Computed values

Formula  Symmetry  Method  ΔHf [eV/atom]  measured
Br6FrSnTl  F-43m  HSEsol  -1.08  -
CrO4Sr  P6_222  r2SCAN+U  -2.45  CrO4Sr (monoclinic, P21/c): formation enthalpy = -1435 kJ/mol
1H-AlCaSi  -  r2SCAN  -0.45  -
F6ScTl3  R-3c  r2SCAN  -2.85  -